Simulation summary

HfSiC2 (P63mc), +1.6% biaxial strain in the (0001) plane, other dimensions held; SevenNet-0 (machine-learned potential); strain-induced change in total energy: 8.975 meV/atom; average of the two in-plane principal stresses (tension taken as positive): 6.763 GPa
anatase titanium(IV) oxide (I4₁/amd), ε_[001] = +2.4%, uniaxial; GFN1-xTB (tight binding); strain-induced change in total energy: 1.283 meV/atom; uniaxial normal stress (compression negative): 1.673 GPa
MgBi₂TiO₆ (R3̄), ε_biax = -1.5% in the (0001) plane; SevenNet-0+D3(BJ) (machine-learned potential); strain-induced change in total energy: 4.767 meV/atom; average of the two in-plane principal stresses (tension taken as positive): -4.239 GPa
KNaF₂ (R3̄m), strained +6.75% in shear between [112̄0] and [0001]; DFT (PBE); strain-induced change in total energy: 5.089 meV/atom; τ: 1.619 GPa
Ba₂ZrTiO₆ (Fm3̄m), ε_[001] = -2.4%, uniaxial; DFT (PBEsol); strain-induced change in total energy: 7.328 meV/atom; uniaxial normal stress (compression negative): -7.340 GPa
B2 HfRu (Pm-3m), -2% biaxial strain in the (110) plane; MACE-MPA-0 (machine-learned potential); strain-induced change in total energy: 14.26 meV/atom; average of the two in-plane principal stresses (tension taken as positive): -6.865 GPa
CuZn₃O₄ (C2/m), (001) plane strained biaxially by -1.5%, remaining dimensions unchanged; PET-OMat-S (machine-learned potential); strain-induced change in total energy: 5.491 meV/atom; average of the two in-plane principal stresses (tension taken as positive): -5.953 GPa
SrCaZrTiO₆ (P4/n), ε_[110] = -2.4%, uniaxial; PET-OMat-S (machine-learned potential); strain-induced change in total energy: 5.891 meV/atom; uniaxial normal stress (compression negative): -6.201 GPa
ZrSi₃O₈ (P3), ε_[0001] = -0.8%, uniaxial; DFT (PBE); strain-induced change in total energy: 0.587 meV/atom; uniaxial normal stress (compression negative): -1.045 GPa
Li2MnO2F (Cc), +2% biaxial strain in the (001) plane; CHGNet 0.3.0 (machine-learned potential); strain-induced change in total energy: 2.965 meV/atom; average of the two in-plane principal stresses (tension taken as positive): 2.454 GPa
Ga₂AlAs₃ (Imm2), ε_biax = -1% in the (001) plane; PET-OMAD-S+D3(BJ) (machine-learned potential); strain-induced change in total energy: 1.384 meV/atom; average of the two in-plane principal stresses (tension taken as positive): -1.016 GPa
Cd3Se2Te (Cmc21), -1% biaxial strain in the (010) plane; SevenNet-l3i5+D3(BJ) (machine-learned potential); strain-induced change in total energy: 1.319 meV/atom; average of the two in-plane principal stresses (tension taken as positive): -0.691 GPa